First-principles data

At the DFT-PBE level, Mn4Sc3LuSi4 (space group No. 6) shows an a-axis lattice constant of 6.659 angstrom, a unit-cell parameter b of 3.860 angstrom, a length of lattice vector c of 7.596 angstrom and a conventional-cell β of 90.40 degrees.